* bare AlN(10-10), S atom (in SH; bonded to H, and to Al of the surface) of reacted H2S (split into SH (on Al) and H (on N)), coverage 1.08 per nm²: HSE06 ΔSCF on r²SCAN+rVV10 geometries (remark: its lab check passed, but had no case like this; other products may be lower) S 2p3/2 XPS binding energy referred to the vacuum level of the surface before adsorption and calibrated to a single measured peak 166.66 eV